{"compound": "ScY₃Ca₄Te₈", "space_group": "R-3m", "system": "neutral Y interstitial, cell size N_atoms = 32", "method": "HSE06", "D(E) averaged from about 0.4 eV below to about 0.4 eV above E_F [states/eV per atom]": 0.461}
{"compound": "Cr₄NiCoS₈", "space_group": "I-4m2", "system": "neutral interstitial H, cell size N_atoms = 28", "method": "PBEsol", "remark": "doubtful", "D(E) averaged from about 0.4 eV below to about 0.4 eV above E_F [states/eV per atom]": 0.521, "degree of spin polarisation around E_F [%]": 57.60, "total spin moment per cell [μ_B]": 15.79, "max. atomic spin moment m_s [μ_B]": 2.404}